{"compound": "subsurface interstitial O under the Al-terminated NiAl(100) surface", "system": "the most weakly bound atom of an adsorbed layer of 4.5 O atoms/nm² (3 per cell), with the others left on the surface, most stable site 2.15 to 4.3 Å deep", "method": "rev-vdW-DF2", "remark": "the layer reconstructs the surface, and other reconstructions may be lower; metastable, as a structure with a displaced host atom lies lower", "vibrational frequency of O in the fixed host (lowest of three modes) [cm⁻¹]": 318, "vibrational frequency of O in the fixed host (middle of three modes) [cm⁻¹]": 435, "vibrational frequency of O in the fixed host (highest of three modes) [cm⁻¹]": 689}
{"compound": "transition-state structure for O diffusing into the Ru(10-10) slab", "system": "the most weakly bound atom of an adsorbed layer of 10.1 O atoms/nm² (7 per cell), with the others left on the surface, between its most stable site up to 2.15 Å deep and that 2.15 to 4.3 Å deep", "method": "rev-vdW-DF2", "remark": "the saddle leads to a state with another adatom moved", "vibrational frequency of O in the fixed host (lower of two modes across the path) [cm⁻¹]": 470, "vibrational frequency of O in the fixed host (higher of two modes across the path) [cm⁻¹]": 806}